| formula | system | functional | remark | result |
|---|---|---|---|---|
| clean Ge(100)-p(2×2) with buckled dimers | Co atom (bonded to 7 C, and to Ge of the surface) of intact adsorbed CoCp(CO)2, surface coverage 0.78 nm⁻² | r2SCAN on r2SCAN+rVV10 geometries | less sure, as electrons probably drifted into a level that the hole pulls down | Bader charge of Co (with the core hole, counting its charge) 0.44 e; adsorbate's gain of Bader electrons with the core hole (which overstates the charge transfer) 0.55 |
| bare Ir(111) | Co atom (in C11H10Co2O5; bonded to 4 C and Co, and to Ir of the surface) of the adsorbed product of the step CCTBA → CO* + C11H10Co2O5* (CCTBA dissociates at its Co-C bond), coverage 0.98 per nm² | r2SCAN on r2SCAN+rVV10 geometries | the product may have lower forms | Bader charge of Co (ground state) 0.53 e; Bader charge of Co (with the core hole, counting its charge) 0.39 e; adsorbate's gain of Bader electrons with the core hole (which overstates the charge transfer) 0.97 |